Simulation summary

At the SevenNet-0 (machine-learned potential) level, ZnPt<sub>2</sub>Sc [I-4m2, no. 119] shows a G<sub>Hill</sub> of 25.30 GPa, a Young's modulus (Voigt–Reuss–Hill average) of 72.15 GPa, an elastic tensor component C<sub>11</sub> of 203.5 GPa, an elastic tensor component C<sub>12</sub> of 167.6 GPa, an elastic tensor component C<sub>13</sub> of 139.3 GPa and an elastic tensor component C<sub>33</sub> of 179.0 GPa.
According to MEAM (force field), CoFe<sub>2</sub>Mn<sub>2</sub> [R3m, no. 160] has a G<sub>Hill</sub> of 47.78 GPa, a Young's modulus (Voigt–Reuss–Hill average) of 130.7 GPa, an elastic tensor component C<sub>11</sub> of 249.4 GPa, an elastic tensor component C<sub>12</sub> of 129.2 GPa, an elastic tensor component C<sub>13</sub> of 114.1 GPa and an elastic tensor component C<sub>33</sub> of 270.2 GPa.
According to PET-OMat-S (machine-learned potential), Pd<sub>2</sub>Co<sub>4</sub>Fe<sub>2</sub>Mn [P3m1, no. 156] has a G<sub>Hill</sub> of 66.16 GPa, a Young's modulus (Voigt–Reuss–Hill average) of 139.6 GPa, an elastic tensor component C<sub>11</sub> of 123.7 GPa, an elastic tensor component C<sub>12</sub> of -46.26 GPa, an elastic tensor component C<sub>13</sub> of 39.34 GPa and an elastic tensor component C<sub>33</sub> of 280.1 GPa.
At the MACE-MPA-0 (machine-learned potential) level, RhAsP [P21/c] shows a G<sub>Hill</sub> of 83.15 GPa, a Young's modulus (Voigt–Reuss–Hill average) of 214.8 GPa, a VRH Poisson's ratio of 0.292, a longitudinal acoustic velocity (polycrystalline average) of 6.359 km/s, a polycrystalline shear wave velocity of 3.449 km/s and a Debye characteristic temperature from elastic data of 449.7 K.
At the SevenNet-0 (machine-learned potential) level, Mo<sub>2</sub>V<sub>4</sub>SrBaO<sub>16</sub> [C2/m, no. 12] shows a G<sub>Hill</sub> of 7.25 GPa, a Young's modulus (Voigt–Reuss–Hill average) of 20.77 GPa, a highest Γ-point phonon frequency of the simulation cell of 915.1 cm-1, a VRH Poisson's ratio of 0.432, a longitudinal acoustic velocity (polycrystalline average) of 4.056 km/s and a polycrystalline shear wave velocity of 1.406 km/s.
At the PBEsol level, GaSrP [Pnma, no. 62] shows a G<sub>Hill</sub> of 34.64 GPa, a Young's modulus (Voigt–Reuss–Hill average) of 83.92 GPa, a VRH Poisson's ratio of 0.211, a longitudinal acoustic velocity (polycrystalline average) of 4.622 km/s, a polycrystalline shear wave velocity of 2.796 km/s and a Debye characteristic temperature from elastic data of 321.1 K.
At the HSE06 level, BaAs<sub>3</sub> [C2/m, no. 12] shows a G<sub>Hill</sub> of 21.15 GPa, a Young's modulus (Voigt–Reuss–Hill average) of 53.54 GPa, a VRH Poisson's ratio of 0.266, a longitudinal acoustic velocity (polycrystalline average) of 3.524 km/s, a polycrystalline shear wave velocity of 1.990 km/s and a Debye characteristic temperature from elastic data of 216.6 K.
According to PET-OMat-S (machine-learned potential), NiCr<sub>4</sub>V<sub>5</sub> [P4/mmm, no. 123] has a G<sub>Hill</sub> of 42.23 GPa, a Young's modulus (Voigt–Reuss–Hill average) of 118.4 GPa, an elastic tensor component C<sub>11</sub> of 321.8 GPa, an elastic tensor component C<sub>12</sub> of 147.5 GPa, an elastic tensor component C<sub>13</sub> of 138.9 GPa and an elastic tensor component C<sub>33</sub> of 318.8 GPa.